Calculated properties

Compound & Symmetry & System & Method & Result \\
\hline
IrY$_{6}$S$_{5}$ & C2/m & - & r2SCAN & ħω_p (r²SCAN) 2.33 eV; electrical resistivity of a square nanowire 8 nm wide at 300 K (r2SCAN) 130.4 μΩ·cm; Ziman resistivity ρ$_{e}$-ph at T = 77 K 19.18 μΩ·cm; Drude relaxation time at 300 K (r2SCAN) 7.7 fs; r2SCAN relative temperature coefficient of the electron-phonon resistivity, d(ln ρ)/dT, at 300 K 0.360 % per K; resistivity anisotropy ρ$_{max}$/ρ$_{min}$ (r2SCAN) 1.45 \\
Sc2MgO & R-3m & - & r2SCAN & ħω_p (r²SCAN) 3.09 eV; electrical resistivity of a square nanowire 8 nm wide at 300 K (r2SCAN) 66.3 μΩ·cm; Ziman resistivity ρ$_{e}$-ph at T = 77 K 4.56 μΩ·cm; Drude relaxation time at 300 K (r2SCAN) 10.3 fs; r2SCAN relative temperature coefficient of the electron-phonon resistivity, d(ln ρ)/dT, at 300 K 0.406 % per K; resistivity anisotropy ρ$_{max}$/ρ$_{min}$ (r2SCAN) 1.29 \\
HfTaN & P3m1 & spin-orbit: if heavy & the bands' velocities (r2SCAN, with PBEsol's spin-orbit correction) & ħω_p (r²SCAN) 3.35 eV \\
D024 Pd$_{3}$Hf & P6$_{3}$/mmc & - & r2SCAN & ħω_p (r²SCAN) 2.91 eV; electrical resistivity of a square nanowire 8 nm wide at 300 K (r2SCAN) 46.3 μΩ·cm; phonon-limited resistivity at 77 K from the Ziman formula (r2SCAN) 2.02 μΩ·cm; Drude relaxation time at 300 K (r2SCAN) 48.4 fs; phonon-limited (1/ρ)(dρ/dT) at T = 300 K 0.355 % per K; resistivity anisotropy ρ$_{max}$/ρ$_{min}$ (r2SCAN) 1.27 \\